ScAlF6 in Fm-3m, no. 225; DD-r2SCANH; calculated band gap E_g: 13.8 eV